We ran transition-state theory on optB88-vdW//r2SCAN+rVV10 (no better than guessing on published processes) on the initial uptake of diethylzinc with no inhibitor on bare Mo(110) versus amorphous HfO2 with 6.7 OH per nm² (precursor at 10 Pa) (remark: r2SCAN+rVV10 missed its lab check on sticking probabilities; first steps on ideal surfaces, not a film's selectivity; one patch of a glass that a learned potential made; this approach missed its lab check on selectivity; uptake on Mo(110) may be too high) and found that its log10 of the uptake selectivity for Mo(110) over HfO2 (ratio of rates) at 150 °C is 1.5, its log10 of the uptake selectivity for Mo(110) over HfO2 (ratio of rates) at 250 °C is 2.2 and its log10 of the uptake selectivity for Mo(110) over HfO2 (ratio of rates) at 350 °C is 2.7.